Simulation summary

film of ScSn2 on c-BN(001) / r2SCAN with HSE06 band edges (remark: this method failed its lab check) / n-type Schottky barrier height 2.52 eV / p-type Schottky barrier height 3.26 eV
film of TaV2 on GaP(001) / r2SCAN with HSE06 band edges (remark: this method failed its lab check) / n-type Schottky barrier height 1.30 eV / p-type Schottky barrier height 0.94 eV
C15 YNi2(110) on zircon-type CaCrO4(101) / r2SCAN+rVV10 with HSE06 band edges (remark: this method failed a lab check: a barrier's change between two metals on one substrate) / n-type Schottky barrier height 0.09 eV / p-type Schottky barrier height 3.47 eV
film of NiAs on SiGe(001) / r2SCAN with HSE06 band edges (remark: this method failed its lab check) / n-type Schottky barrier height 0.67 eV / p-type Schottky barrier height 0.36 eV
a-Ca0.9Sc0.1O1.05/Ge / r2SCAN with hybrid band edges (remark: a learned potential made the glass; this method failed its lab check) / conduction band offset ΔEc (positive if lower in Ge) 2.109 eV / valence band offset ΔEv (positive if lower in Ca0.9Sc0.1O1.05) 2.244 eV
Hf(0001)/YOF(0001) / r2SCAN+rVV10 with HSE06 band edges / n-type Schottky barrier height 1.77 eV
MoSi2(110)/1L-PtSe2 / r2SCAN+rVV10 with HSE06 band edges (remark: this method failed a lab check: a barrier's change between two contacts, against spectra) / n-type Schottky barrier height 0.834 eV / p-type Schottky barrier height 0.908 eV
a-Y0.6Ga0.4O0.91N0.39/4H-SiC / r2SCAN with hybrid band edges (remark: a learned potential made the glass; this method failed a lab check: barrier for electrons) / conduction band offset ΔEc (positive if lower in 4H-SiC) -0.179 eV
GdSi on Si(110), with segregated Se / r2SCAN with HSE06 band edges (remark: this method failed its lab check; 4f levels left out) / n-type Schottky barrier height 0.47 eV / p-type Schottky barrier height 0.65 eV
ZrSiSe/1L-MoTe2 / r2SCAN+rVV10 with HSE06 band edges (remark: this method failed a lab check: a barrier's change between two contacts, against spectra) / n-type Schottky barrier height 1.145 eV / p-type Schottky barrier height 0.231 eV
hexagonal TaSi2(10-11) on orthorhombic SrSi6N8(010) / r2SCAN+rVV10 with HSE06 band edges (remark: this method failed a lab check: a barrier's change between two metals on one substrate) / n-type Schottky barrier height 2.26 eV / p-type Schottky barrier height 2.18 eV
film of TiGe2 on InAlAs2(110) / r2SCAN with HSE06 band edges (remark: this method failed a lab check: a barrier's change between two contacts on one III–V crystal; this method failed a lab check: a barrier's change between two nitrides or other such compounds on Si or Ge) / n-type Schottky barrier height 0.55 eV / p-type Schottky barrier height 0.81 eV
Sb_Si at the TiN(001)/Si(001) interface, sheet concentration of 1.35×10¹⁴ atoms/cm² / HSE06 hybrid DFT (remark: a nearly equal site gives another shift; a lone dopant may differ; an idealized interface; the same calculation in r2SCAN failed its lab check) / electron injection barrier at the contact 0.90 eV / hole barrier height 0.25 eV
film of V on BeTe(110) / r2SCAN with HSE06 band edges (remark: this method failed a lab check: a barrier's change between two contacts on one III–V crystal; this method failed a lab check: a barrier's change between two nitrides or other such compounds on Si or Ge) / n-type Schottky barrier height 1.23 eV / p-type Schottky barrier height 1.18 eV
cubic LaTe(100) on ferroelectric orthorhombic ZrO2(100) / r2SCAN+rVV10 with HSE06 band edges (remark: this method failed a lab check: a barrier's change between two metals on one substrate) / n-type Schottky barrier height 0.50 eV / p-type Schottky barrier height 5.00 eV
Mo5Si3 on Si(111), with segregated As / r2SCAN with HSE06 band edges (remark: this method failed its lab check) / n-type Schottky barrier height 0.58 eV / p-type Schottky barrier height 0.54 eV
Os on diamond(111) / r2SCAN with HSE06 band edges (remark: this method failed its lab check) / n-type Schottky barrier height 4.64 eV / p-type Schottky barrier height 0.66 eV
hexagonal AuSn(10-11) on rhombohedral KPrTe2(10-14) / r2SCAN+rVV10 with HSE06 band edges (remark: this method failed a lab check: a barrier's change between two metals on one substrate; 4f levels left out) / n-type Schottky barrier height 0.58 eV / p-type Schottky barrier height 1.02 eV
Rh2Si on β-Ga2O3(100) / r2SCAN with HSE06 band edges (remark: this method failed its lab check) / n-type Schottky barrier height 0.75 eV / p-type Schottky barrier height 3.44 eV
Sr(001) on ZrO2(001) (baddeleyite structure) / r2SCAN+rVV10 with HSE06 band edges / n-type Schottky barrier height 0.62 eV
hexagonal ZrB2(10-11) on α-B6O(10-11) / r2SCAN+rVV10 with HSE06 band edges (remark: this method failed a lab check: a barrier's change between two metals on one substrate) / n-type Schottky barrier height 1.08 eV / p-type Schottky barrier height 1.72 eV
Pt(111)/ThO2(110) / r2SCAN+rVV10 with HSE06 band edges / n-type Schottky barrier height 3.85 eV
TiC on GaP(001) / r2SCAN with HSE06 band edges (remark: this method failed a lab check: a barrier's change between two contacts on one III–V crystal; this method failed a lab check: a barrier's change between two nitrides or other such compounds on Si or Ge) / n-type Schottky barrier height 0.96 eV / p-type Schottky barrier height 1.27 eV
film of Ta5Si3 on Si(001), with segregated O / r2SCAN with HSE06 band edges (remark: this method failed its lab check) / n-type Schottky barrier height 0.50 eV / p-type Schottky barrier height 0.62 eV
Rh(111) on AlN(11−20) (wurtzite structure) / r2SCAN+rVV10 with HSE06 band edges / n-type Schottky barrier height 3.19 eV
film of NbPt2 on ZnO(0001) / r2SCAN with HSE06 band edges (remark: this method failed its lab check) / n-type Schottky barrier height -0.80 eV / p-type Schottky barrier height 3.30 eV
cubic LaSb(100) on rhombohedral MgCN2(01-12) / r2SCAN+rVV10 with HSE06 band edges (remark: this method failed a lab check: a barrier's change between two metals on one substrate) / n-type Schottky barrier height 1.95 eV / p-type Schottky barrier height 3.08 eV
amorphous Hf0.6Pr0.4O1.31N0.33 on monolayer MoSe2 / r2SCAN with hybrid band edges (remark: a learned potential made the glass; this method failed its lab check; 4f levels left out) / conduction band offset ΔEc (positive if lower in MoSe2) 2.563 eV / valence band offset ΔEv (positive if lower in Hf0.6Pr0.4O1.31N0.33) 0.029 eV
V5Si3 on Si(110), with segregated Ba / r2SCAN with HSE06 band edges (remark: this method failed its lab check) / n-type Schottky barrier height 0.23 eV / p-type Schottky barrier height 0.89 eV
Pt on ZnO(0001) / r2SCAN with HSE06 band edges (remark: this method failed its lab check) / n-type Schottky barrier height 1.00 eV / p-type Schottky barrier height 1.50 eV; vs experiment: Pt on ZnO: Schottky barrier for electrons 0.72 eV ((000-1) face, chemically cleaned, air-exposed, C-V)
film of RhGa on Si(110) / r2SCAN with HSE06 band edges (remark: this method failed its lab check) / n-type Schottky barrier height 0.66 eV / p-type Schottky barrier height 0.46 eV
film of TiP on AlN(0001) / r2SCAN with HSE06 band edges (remark: this method failed its lab check) / n-type Schottky barrier height 2.76 eV / p-type Schottky barrier height 2.84 eV